Q: What does DFT-PBEsol give for trigonal VSi3C4 (space group P3m1, #156)?
A: The ρ is 3.571 g/cm^3, the average nearest-neighbour interatomic distance is 1.894 angstrom, the lattice parameter along the a axis is 3.087 angstrom, the c is 10.32 angstrom and the average V-site bond length (4 nearest neighbors) is 1.954 angstrom.

Task: estimate the r2SCAN+D3(BJ) result for orthorhombic MoReS2Te2 (space group Pmn21, #31).
Answer: ρ 7.733 g/cm^3, average nearest-neighbour interatomic distance 2.491 angstrom, lattice parameter along the a axis 3.258 angstrom, b 6.066 angstrom, c 13.07 angstrom and average Mo-site bond length (8 nearest neighbors) 2.664 angstrom